- lithium rubidium sulfate (P2₁/c): r2SCAN ⟨V_Bader⟩(Rb) 26.3 Å³, ⟨V_Bader⟩(Li) 3.0 Å³, ⟨V_Bader⟩(S) 3.5 Å³, ⟨V_Bader⟩(O) 17.2 Å³
- calcium lanthanum indium nitride Ca₂La₂In₂N (I4₁/amd): r2SCAN EFG V_zz (Ca) -3.39 ×10²¹ V/m², EFG asymmetry (Ca) 0.30, Ca NQCC (absolute value) 3.35 MHz, Ca NQR frequency ν_NQR (highest line) 0.710 MHz, EFG V_zz (La) -27.5 ×10²¹ V/m², EFG asymmetry (La) 0.05
- C₈H₁₈N₄O₄ (P2₁/c): r²SCAN with spin–orbit coupling magnitude of the valence-band spin splitting 0.00 meV, linear spin-splitting coefficient for holes 0.00 eV Å, CB spin splitting 0.00 meV, conduction band spin splitting parameter α_c 0.00 eV Å
- YIn2Sn2 (Cmcm): r2SCAN interband contribution to ε_2 at 0.5 eV 118, interband contribution to ε_2 at 0.75 eV 77, interband contribution to ε_2 at 1 eV 53, interband contribution to ε_2 at 1.25 eV 41, interband contribution to ε_2 at 1.5 eV 38, interband contribution to ε_2 at 2 eV 24
- LaSe₂F (P-1): r2SCAN G 21.4 GPa, elastic modulus (E) 55.7 GPa, transverse contraction ratio 0.30, volumetric mass density 5.48 g/cm^3, K 44.4 GPa, universal anisotropy index A^U 3.2
- Mg-Ir-Sn compound MgIr₂Sn₂ (Pmmn): r2SCAN (remark: metallic, and in good metals electrons carry most of the heat) PBEsol Wiedemann-Franz electronic thermal conductivity κ_el at room temperature 30 W m-1 K-1, ratio of bulk modulus to shear modulus 2.43, longitudinal sound velocity 4.36 km/s, S-wave velocity V_S 2.25 km/s, average speed of sound 2.52 km/s, Debye temperature θ_D 282 K, theoretical minimum κ_L 0.70 W m-1 K-1
- Ba-Pd-Cu-Zn compound Ba₄PdCuZn₂ (P-6m2): r²SCAN+rVV10 Cu–Zn nearest-neighbor distance 2.61 Å, Pd–Zn nearest-neighbor distance 2.61 Å, Ba–Cu nearest-neighbor distance 3.35 Å, Ba–Pd nearest-neighbor distance 3.37 Å
- praseodymium palladium sulfide PrPd₃S₄ (Pm-3n): r2SCAN volume-normalized absorption cross section of a small nanosphere in water (400–700 nm) 15 μm²/μm³, volume-normalized absorption cross section of a small nanosphere in water (700–1350 nm) 4.1 μm²/μm³
- potassium thallium copper chloride KTl₂CuCl₅ (Ibam): r²SCAN+rVV10 V/N 26.7 A^3/atom
- SbTe₃ (Pmmm): r²SCAN+rVV10 Sb 5s orbital occupancy per atom 1.8, occupied Sb 5s band centre relative to E_F -9.23 eV, Sb 5p orbital occupancy per atom 3.0, occupied Sb 5p band centre relative to E_F -3.55 eV, Te 5s orbital occupancy per atom 1.9, occupied Te 5s band centre relative to E_F -11.45 eV
- Pd-Cu-Zn compound Pd₁₅CuZn₄ (P4/mmm): r2SCAN Pd 4d PDOS at E_F (states/eV/Pd atom) 1.13, Cu 3d PDOS at E_F (states/eV/Cu atom) 0.16, Zn 3d PDOS at E_F (states/eV/Zn atom) 0.015
- scandium zirconium vanadium antimonide ScZrV₂Sb₂ (I4mm): r²SCAN with spin–orbit coupling MAE/V 0.35 MJ/m³, MAE 0.13 meV per magnetic atom
- Sc(SO4)Cl (P4/nmm): r2SCAN S NQCC (absolute value) 2.12 MHz, S NQR frequency ν_NQR (highest line) 1.06 MHz, EFG V_zz (Cl) 10.6 ×10²¹ V/m², EFG asymmetry (Cl) 0.00, Cl NQCC (absolute value) 21.0 MHz, Cl NQR frequency ν_NQR (highest line) 10.5 MHz
- Cs3GaF7 (P4/mbm): r2SCAN V/N 19.8 A^3/atom
- C₂₀H₁₁NO₂ (C2/c): r²SCAN+rVV10 conduction-band effective mass 5.30 m0
- C₆H₂₂N₂O₆P₂ (P2₁/c): r²SCAN+rVV10 shifted to the HSE06 gap index of refraction at 589 nm almost perpendicular to the ab-plane 1.57, refractive index along the b axis at 589 nm 1.58, n(589 nm) at 4° from the a axis 1.59